{"formula": "gaseous Be(OH)", "case": "name: hydroxoberyllium", "xc": "ωB97M-V//ωB97X-D3(BJ)", "Be 2s component of the MO hosting the attached electron after geometry relaxation of the anion [%]": 76, "share of the attached electron's orbital in the relaxed anion not accounted for by the isolated atoms' occupied shells [%]": 18, "root-mean-square radius of the excess electron's orbital at the optimized anion geometry [Å]": 2.2}
{"formula": "Ru(0001), with a quarter layer of O in hcp hollows (2×2)", "case": "I atom (bonded to Hf, and to Ru of the surface) of intact adsorbed HfI4, coverage 0.99 per nm²", "xc": "r²SCAN ΔSCF on r²SCAN+rVV10 geometries", "remark": "its lab check passed, but had no case like this; partly dissociated, with a bond stretched by over 18%; a bond of the surface opens", "I 3d5/2 XPS peak position on a Fermi-referenced binding-energy scale calibrated with one measured line [eV]": 619.49}
{"formula": "an isolated pair of neutral Mg and Si atoms", "case": "lowest electronic state found, relative to the separate atoms", "xc": "scalar-relativistic Hartree-Fock", "remark": "not checked against measurements", "interatomic potential at 2.4 Å [eV]": -0.616}
{"formula": "clean Si-Co-Si trilayer-terminated CoSi2(111) with adsorbed NO", "case": "associative (non-dissociative) adsorption at 0.91 nm⁻²", "xc": "rev-vdW-DF2", "shortest adsorbate–surface N–Co distance [Å]": 1.94}
{"formula": "β-trisilicon tetranitride", "case": "C-C pair (C_Si–C_N), charge 0, Cs symmetry, local vibrational mode: the 2nd highest of 3, mainly a stretch of N-C, in a phonon gap", "xc": "DFT-r2SCAN", "remark": "its lab check passed, but had no case like this; may lie within the host's longitudinal optical band", "¹²C→¹³C isotope shift of the harmonic frequency with both defect C atoms substituted [cm-1]": -7.1, "harmonic wavenumber shift Δν for ¹⁵N-for-¹⁴N substitution at one nitrogen atom 1.55 Å from the defect's carbon [cm-1]": -10.3}
{"formula": "NiSi2", "sg": "Fm-3m", "case": "free-standing 1.24 nm thick (111) film, 12 atomic layers, both faces Si-terminated and cut 0.78 Å above the next Ni layer, with 8 O atoms/nm² adsorbed in an ordered layer on the top face, 300 K, current along [10-1]", "xc": "PBEsol on rescaled r²SCAN geometries", "remark": "not checked against measurements", "G_ball/W [G₀/nm]": 7.02, "ballistic conductance per unit cross-sectional area [×10¹⁵ S/m²]": 0.437, "per-area ballistic conductance ratio (G/A)/(G/A)_bulk": 0.748, "ratio of electrical conductivity to that of the bulk for a common constant relaxation time": 0.525, "ballistic conductance normalised by that of the bare film for the same transport direction": 0.837}
{"formula": "gas-phase reaction Al(hfac)Cl2 → Al(hfac)Cl + Cl", "case": "hfac: hexafluoroacetylacetonate", "xc": "CCSD(T)//PBE0-D3(BJ)", "remark": "not checked against measurements", "ΔrH(298 K) [kJ mol⁻¹]": 428.8}
{"formula": "the reaction MoCl5(g) + 13/12 Si3H8(g) → MoSi2(s) + 5/4 SiCl4(g) + 13/3 H2(g)", "xc": "ωB97M-V with measured sublimation enthalpies and rev-vdW-DF2's formation energy of the solid", "remark": "this method missed its lab check", "enthalpy change of the reaction at 298 K [eV]": -7.20}
{"formula": "a single Ir adatom on two layers of pseudomorphic Cu on Ir(111)", "xc": "RPBE", "remark": "the same calculation in r2SCAN+rVV10 missed its lab check on metal adatoms; the adatom is metastable, as it's lower once it enters or rearranges the surface; it's partly embedded in the top layer; the added element's arrangement is assumed", "energy change on adsorbing an isolated atom on the surface (negative if bound) [eV]": -3.948}
{"formula": "Cl/Pd(110) with 1.2 Cl atoms nm⁻² adsorbed on the originally clean surface", "case": "reaction 1/2 Cl2(g) → Cl(surface), simulation cell with a 0.86 nm² cross-section parallel to the surface", "xc": "r²SCAN+rVV10", "remark": "this method missed its lab check; its electronic state is in doubt; r2SCAN+rVV10's magnetism here may be an artefact", "average reaction energy from zero to this coverage [eV]": -2.21}
{"formula": "a-SiO2 (4.1 Si-CH3/nm²)", "case": "N atom (in a molecule with no bond to the surface; bonded to 2 C and Si; one of 2 alike) of intact adsorbed SiH2(NEt2)2, surface concentration Γ = 0.69 nm⁻²", "xc": "r²SCAN+rVV10", "remark": "one small patch, and a learned potential made the glass", "r(N-C) [Å]": 1.46, "r(N-Si) [Å]": 1.71, "height h above the top non-H atom of the adsorbate-free slab [Å]": 0.8}
{"formula": "hexagonal Rh6LaGe4", "sg": "P-6m2, #187", "case": "at the r2SCAN equilibrium geometry", "xc": "r²SCAN + SOC", "average Fermi velocity [×10⁵ m/s]": 4.41}
{"formula": "gas-phase dissociation SnF4(thf) → SnF3(thf) + F", "case": "thf: tetrahydrofuran", "xc": "PBE0-D3(BJ)//ωB97X-D3(BJ)", "remark": "not checked against measurements", "D_0 [eV]": 4.63}
{"formula": "cubic rhodium monosilicide", "sg": "P2_13, #198", "case": "Si-site Cl (Cl_Si)", "xc": "LAK + defect scattering theory", "remark": "not checked against measurements; only the initial slope, as a whole at.% may add far less; may not be converged with the cell's size", "residual resistivity per atomic percent in the dilute limit [μΩ cm per at.%]": 213}
{"formula": "polar orthorhombic (Pca21) HfO2 with Sr on 3.12% of the cation sites and compensating vacancies on 1.56% of the O sites", "case": "(111) film at +3% biaxial strain, one quasi-random Hf31SrO63 cell", "xc": "HSE06 on r²SCAN+rVV10 geometries", "remark": "not checked against measurements", "theoretical band gap (counting any defect levels) [eV]": 5.3}
{"formula": "gas-phase reaction [ZnMe(NEtMe)]2 → 2 ZnMe(NEtMe)", "xc": "a collision-limit estimate on ωB97M(2)//PBE0-D3(BJ)", "remark": "not checked against measurements", "maximum possible log10 k∞ at 200 °C, k∞ in s⁻¹": 5.0, "maximum possible log10 k∞ at 300 °C, k∞ in s⁻¹": 7.6, "maximum possible log10 k∞ at 400 °C, k∞ in s⁻¹": 9.4}